Computed values

| Crystal | Space group | System | Functional | Remark | Result |
|---|---|---|---|---|---|
| monoclinic ZrO2 | P21/c | Ge on Zr's site next to interstitial F, charge 0, spin 1/2, about C1 symmetry, nucleus: F with 3 Zr at 2.15 to 2.64 Å and 3 O at 2.40 to 2.46 Å, part of the defect, 2.4 Å from the atom with the most spin | DD-PBE0 on HSE06 geometries | a lower, rearranged state exists | isotropic ¹⁹F hyperfine coupling a -6.42 MHz; axial ¹⁹F hyperfine coupling b (A∥ = a + 2b) -2.82 MHz; net spin on the atom (in its Voronoi cell) 0.000 electrons |
| bare TiN(100) | - | band of the Mo-Cl stretch of Cl bonded to Mo and Ti (mixed with the motion of the slab's own bonds; 2 modes per cell) at the reacting site after the step MoO2Cl2 → MoO2Cl* + Cl*, lateral cell size 1.2 nm² | rev-vdW-DF2 | the product may have lower forms | mean length of the stretching bonds 2.403 Å |